Simulation summary

Q: What does LAK on r2SCAN geometries give for a Zn atom (bonded to 4 O; 3.71 Å from the defect) at an O vacancy holding two H (charge +2; as one H on metal and a hydroxyl; the missing O was bonded to 2 In, 1 Ga and 1 Zn; nearest metals Ga at 2.0 Å, In at 2.2 Å, Zn at 2.5 Å, In at 2.5 Å and Zn at 3.2 Å) in non-crystalline InGaZnO4 (remark: such values missed their lab check; a learned potential made the glass; the sign means little, as η is near 1)?
A: The electric quadrupole interaction constant C_Q(⁶⁷Zn) is -21.9 MHz.

Task: estimate the LDA on r2SCAN geometries result for slip by 1/3[01-1-1] on (01-12) in Al2O3 (R-3c) (between atomic planes 1.35 Å apart) (remark: not checked against measurements).
Answer: unstable SFE with out-of-plane relaxation only 4584 mJ/m²

Task: estimate the scalar-relativistic Hartree-Fock result for the Zn + Hg system (two neutral atoms in free space) (lowest-energy state found, with respect to the isolated atoms) (remark: not checked against measurements).
Answer: interaction energy at a separation of 1.4 Å 35.99 eV, interaction energy at a separation of 1.5 Å 24.01 eV, interaction energy at a separation of 1.6 Å 16.29 eV, interaction energy at a separation of 1.8 Å 7.709 eV, interaction energy at a separation of 2 Å 3.845 eV and interaction energy at a separation of 2.2 Å 2.060 eV

Task: estimate the r2SCAN result for Ti (P63/mmc) (under (0001)[1-100] shear, all other stress components relaxed) (remark: in r2SCAN the structure is unstable, or nearly so, even before it's strained).
Answer: volume strain εV under 1.4% applied shear strain 0.0 %, volume strain εV under 3.5% applied shear strain 0.0 %, volume strain εV under 7% applied shear strain -0.1 %, volume strain εV under 10.5% applied shear strain -0.1 %, volume strain εV under 14% applied shear strain -0.2 % and volume strain εV under 17.5% applied shear strain -0.3 %

Task: estimate the HSE06 result for H_{i} in CuAu-type InGaAs2 (alloy with ordered site occupancies, energetically preferred defect structure taken separately for each charge) (remark: not checked against measurements).
Answer: lowest principal value of the force dipole tensor at defect charge q = +1, Fermi level at the top of the valence band (positive when it dilates the crystal) 3.2 eV, middle of the three eigenvalues of the elastic dipole P, charge state q = +1, Fermi level pinned at the VBM, P > 0 for expansion 5.1 eV and maximum eigenvalue of the elastic dipole tensor Pij for q = +1 and EF = E_VBM (positive = expansive) 9.6 eV

Q: What does r2SCAN+rVV10 give for the band of the Ge-O stretch of OH bonded to Ge and Hf (one mode per cell) at the reacting site after the step O-H* + HfCl4 → O-HfCl3* + HCl on Ge(100)-(2×1) surface made up of H–Ge–Ge–OH dimers with all OH groups on one side of the row (1.3 nm² per periodic cell) (remark: the product may have lower forms)?
A: The harmonic wavenumber is 503 cm-1 and the harmonic frequency of the deuterated isotopologue (D replacing H) is 500 cm-1.

Task: estimate the LAK with a full core hole on r2SCAN geometries result for an O atom (of a hydroxyl; neighbours Ga at 1.95 Å (which has 5 O), In at 2.09 Å (6 O), In at 2.49 Å (6 O); H at 0.971 Å; 0.97 Å from the defect) at interstitial H (charge +1; as a hydroxyl; nearest metals Ga at 2.5 Å, Ga at 2.6 Å, In at 2.7 Å, In at 3.0 Å and In at 3.0 Å) in a-InGaO (In:Ga = 1:1) (remark: such values missed their lab check; a learned potential made the glass).
Answer: ΔE_onset (O K-edge XAS, relative to the same atom without the defect) 2.55 eV and O K-edge XAS centroid shift vs. the same atom in the defect-free structure 1.03 eV

Task: estimate the ωB97X-D3(BJ) result for the transition state of the gas-phase silylation NbI5 + SiH4 → Nb(SiH3)I4 + HI (singlet path).
Answer: length of the breaking Nb–I bond 3.55 Å, MBO of the breaking Nb–I bond 0.29, length of the breaking H–Si bond 2.07 Å, MBO of the breaking H–Si bond 0.07, Nb···Si separation in the nascent bond 2.64 Å and Mayer bond order of the forming Nb-Si bond 0.89

Task: estimate the r2SCAN+rVV10 result for the removal of one surface atom as ZrCl4(g) on initially bare m-ZrO2(-111) after substitution of 5.3 O/nm² by 2 Cl per O removed (1.33 nm² slab cell) (remark: not checked against measurements; a rebuilt layer, which a real surface needn't reach; an upper bound).
Answer: energy cost of removal at the easiest site found, with any ligands abstracted from the surface 1.33 eV

Q: What does PBE0-D3(BJ)//ωB97X-D3(BJ) give for gaseous RuO3⁻ (doublet, anion of: ruthenium trioxide)?
A: The ΔEel(doublet → quartet) is 0.34 eV.

Q: What does r2SCAN+rVV10//rev-vdW-DF2 give for the reaction Ni(tmeda)Cl2* → Ni(CH3N(CH2)CH2CH2N(CH3)CH3)Cl2* + H* on Al/Ni-terminated NiAl(110) precovered with 6.1 Cl per nm² (1.64 nm² cell, tmeda: tetramethylethylenediamine) (remark: the same calculation in rev-vdW-DF2 missed its lab check on clean surfaces' barriers; the search may have missed a lower arrangement of the layer; the barrier may be too low, as DFT didn't follow the whole path; any barrier to entering the layer is left out; may be bound too weakly, as this method favours another spin)?
A: The TS energy vs. gas-phase reactant is -0.24 eV.

Q: What does ωB97M-V//ωB97X-D3(BJ) give for the gas-phase dissociative electron attachment e⁻ + BEtCl2 → BCl2 + C2H5⁻ (remark: not checked against measurements)?
A: The reaction threshold energy from thermochemistry at 0 K is 4.71 eV.

Task: estimate the PBE0-D3(BJ)//ωB97X-D3(BJ) result for the gas-phase dissociative ionization e⁻ + GaH2(OMe) → GaH2⁺ + OCH3 + 2 e⁻ (remark: not checked against measurements).
Answer: reaction threshold energy from thermochemistry at 0 K 10.84 eV

Task: estimate the PBEsol ΔSCF on r2SCAN+rVV10 geometries result for a Hf atom (in C5H7HfO2; bonded to 2 O and 5 C, and to O of the surface) of the adsorbed product of the step O-Hf(C5H5)(NMe2)(OH)* + H2O → O-Hf(C5H5)(OH)2* + HNMe2 (earlier: HfCp(NMe2)3 binds at O-H and loses NMe2 as HNMe2, then H2O replaces the grafted group's NMe2 with OH, releasing HNMe2) on α-cristobalite SiO2(101) with 4.9 single silanols per nm² (coverage 0.61 per nm²) (remark: its lab check passed, but had no case like this; its calibration, in a metal, may not carry over; the product may have lower forms; less sure for a transition metal in a compound).
Answer: binding energy Eb of the hafnium 4f7/2 level with respect to the vacuum level of the surface without adsorbates (calibrated to one measured line) 22.07 eV

Q: What does r2SCAN+rVV10 give for a parallel bilayer of SnSe2 on GaSe in AbbA CaB stacking (sites lettered from the bottom, anions in capitals, strained to a common lattice) (remark: not checked against measurements)?
A: The stacking energy ΔE referenced to AbbA BcA is 5.33 meV per unit cell, the van der Waals gap (distance between facing atomic planes) is 3.248 Å, the electrostatic potential offset between vacuum plateaus (top minus bottom) is -7.9 mV, the rigid-layer shear (C) mode frequency is 13.0 cm-1, the rigid-layer compressional mode frequency is 24.4 cm-1 and the electron transfer from the bottom layer to the top layer is 0.37 ×10¹² cm⁻².

Task: estimate the transition-state theory on rev-vdW-DF2//r2SCAN+rVV10 result for the reaction Ta(NMe2)5 → Ta(NMe2)4* + NMe2* (Ta(NMe2)5 = pentakis(dimethylamido)tantalum) on clean Co(0001) (surface cell area 0.84 nm², p = 10 Pa) (remark: this method missed its lab check on sticking probabilities; crowded by its periodic images; the product can fall back, so it assumes a further step that takes 1 s; with estimated vibrations).
Answer: log10 of net reaction events per site per second at 150 °C, disregarding competing reactions -3.7, log10 of net reaction events per site per second at 250 °C, disregarding competing reactions -6.1, log10 of net reaction events per site per second at 350 °C, disregarding competing reactions -7.8 and log10 of net reaction events per site per second at 450 °C, disregarding competing reactions -8.9